Simulation summary

We ran DFT-r2SCAN on a (001)-oriented orthorhombic Ti2TaGe6 surface (space group C222, orthorhombic) (20.2 Å film) and found that its avg. NN distance rNN is 2.638 Å, its film thickness measured between the outermost atomic centers is 18.27 Å and its minimum interatomic distance is 2.584 Å. When Cl substituting for S (Cl_S) (next to 4 Cd) in trigonal CdHgS2 (space group P3m1, trigonal) (1 in 16) is calculated with DFT-r2SCAN, the energy of substitution is 0.2 eV. We ran CHGNet 0.3.0 (machine-learned potential) on orthorhombic SrFe2ZrO6 (space group Pmn2_1, orthorhombic) (remark: not the ground state; without LO-TO splitting) and found that its highest optical phonon frequency at Γ is 591 cm⁻¹. When the neutral S vacancy (V_S) (site 4 of 4) in monoclinic Mg4Pb4S7Se (space group C2/m, monoclinic) (32-atom cell) is calculated with DFT-HSE06, the theoretical widest gap in the density of states around EF is 0.837 eV and the theoretical electronic gap between occupied and empty levels is 0.837 eV. When H6SeSBr2 (space group R3m) is calculated with vdW-DF3-opt1 (remark: doubtful: it relaxed to a cell whose proportions differ from the given one's by over 8%), the elastic modulus C44 is 11.54 GPa, the maximum zone-centre vibrational frequency of the computational cell is 2102 cm⁻¹ and the Hill-averaged Poisson ratio is 0.291. We ran DFT-r2SCAN on a (010)-oriented monoclinic La2Ni2Ga surface (space group C2/c, monoclinic) (11.0 Å film) and found that its surface energy γ is 1.1 J m-2. When tetragonal Ti5Ir3 (space group P4/mmm, tetragonal) is calculated with OFR2, the DOS near EF (about ±0.4 eV) is 0.732 states/eV per atom. We ran r2SCAN+SOC on Mg3Y3Zn2Al (space group P31m) and found that its DOS near EF (about ±0.4 eV) is 0.583 states/eV per atom. We ran r2SCAN+rVV10 on a 2D slab of monoclinic CoSBr (space group C2/m, monoclinic) (1 layer) and found that its ΔHf is -0.6 eV/atom. We ran DFT (LDA) on a (11-20)-oriented trigonal RbKZn2P2 surface (space group P-3m1, trigonal) (6.1 Å film) (remark: doubtful: it includes the strain energy of another functional's geometry) and found that its surface energy γ is 0.7 J m-2. We ran DFT-HSE06 on monoclinic InSnI3 (space group C2/m, monoclinic) and found that its theoretical bandgap energy is 2.1 eV. We ran DFT (LDA) on a (100)-oriented tetragonal TaCoNi surface (space group I4mm, tetragonal) (4.7 Å film) and found that its DOS near EF (about ±0.2 eV) is 1.165 states/eV per atom, its spin polarization ratio near the Fermi energy is -33.28 % and its largest on-site spin moment is 0.997 μ_B. When tetragonal Ti3VC2N2 (space group P4/mmm, tetragonal) is calculated with DFT-r2SCAN, the DOS near EF (about ±0.4 eV) is 0.430 states/eV per atom. When a neutral native S interstitial (S_i) in triclinic Cd5Zn2STe6 (space group P1, triclinic) (28-atom cell, from the pure elements) is calculated with r2SCAN+rVV10 (remark: doubtful: it includes the strain energy of another functional's geometry), the formation energy E_f is 0.7 eV. When the neutral Si vacancy (V_Si) (next to 2 Hf, 1 Mo, 9 Si and 2 W) in orthorhombic HfWMo2Si8 (space group Cmmm, orthorhombic) (24-atom cell, from the pure elements) is calculated with DFT-PBEsol (remark: doubtful: a label or description may not fit the structure that was computed), the formation energy E_f is 2.9 eV. When a (100)-oriented monoclinic FeNi4Al surface (space group C2/m, monoclinic) (7.6 Å film) is calculated with DFT-r2SCAN (remark: doubtful: it includes the strain energy of another functional's geometry), the surface energy γ is 2.4 J m-2. When Mo substituting for As in NaH4AsO5 (space group P21/m) (1 in 4) is calculated with DFT-HSE06, the theoretical widest gap in the density of states around EF is 2.935 eV, the theoretical electronic gap between occupied and empty levels is 2.935 eV, the net spin magnetization integrated over the cell is 1 μ_B and the largest on-site spin moment is 0.488 μ_B. We ran DFT-PBEsol on tetragonal MgPt2Ni (space group I4/mmm, tetragonal) and found that its mean atomic volume is 14 Å^3/atom. We ran r2SCAN+D4 on a 2D slab of hexagonal InGaS2 (space group P6_3mc, hexagonal) (3 layers) and found that its effective mass of electrons is 0.22 m₀. When cubic Zr6NiCl15 (space group Im-3m, cubic) is calculated with DFT-r2SCAN, the DOS near EF (about ±0.4 eV) is 0.357 states/eV per atom. When a (010) film of LaYIrGa (about 10 Å thick (on the ordered crystal's own axes), with In for the outermost Ga) is calculated with DFT-PBEsol, the WF is 3.0 eV. We ran AM05 on monoclinic Al6As5Se (space group C2/m, monoclinic) (remark: doubtful: it includes the strain energy of another functional's geometry) and found that its ΔHf is -0.3 eV/atom. When monoclinic Pd2ZnSi2 (space group C2/m, monoclinic) is calculated with PET-OMAD-S (machine-learned potential), the mean atomic volume is 16 Å^3/atom. We ran HSEsol on a (11-20) film of HgZnS2 (about 8 Å thick (on the ordered crystal's own axes)) and found that its theoretical bandgap energy is 2.3 eV. When trigonal Zr8Al4CN3 (space group P-3m1, trigonal) is calculated with DFT-PBEsol, the DOS near EF (about ±0.4 eV) is 0.378 states/eV per atom. We ran DFT-r2SCAN on Hf substituting for Ta (Hf_Ta) (next to 4 Ga, 8 Ta and 3 Zr) in orthorhombic ZrTa3Ga2 (space group Fmm2, orthorhombic) (1 in 18) and found that its energy of substitution is -0.5 eV. When a neutral interstitial H atom (H_i) in tetragonal LaIr4B4 (space group P4_2/n, tetragonal) (36-atom cell) is calculated with DFT-r2SCAN, the maximum host-atom displacement is 0.220 Å. When the (010) surface of Ga3NAsSb (space group Cm) (5.7 Å film) is calculated with DFT-PBEsol, the surface energy γ is 0.6 J m-2. We ran DFT-PBEsol on a (110)-oriented tetragonal V2CrCo surface (space group P4/mmm, tetragonal) (6.1 Å film) and found that its WF is 4.8 eV. When Pb substituting for Tl (Pb_Tl) in trigonal PdTl2F6 (space group P-3m1, trigonal) (1 in 6) is calculated with HSE12, the theoretical widest gap in the density of states around EF is 2.596 eV, the theoretical electronic gap between occupied and empty levels is 0.275 eV, the net spin magnetization integrated over the cell is 1 μ_B and the largest on-site spin moment is 0.245 μ_B. We ran DFT-PBEsol on monoclinic Cd4Sn3GeAs8 (space group C2, monoclinic) and found that its mean atomic volume is 27 Å^3/atom. When Lu substituting for Y (Lu_Y) in tetragonal MgY2Sn9 (space group P4/mmm, tetragonal) (1 in 4) is calculated with DFT-PBEsol, the DOS near EF (about ±0.4 eV) is 0.468 states/eV per atom.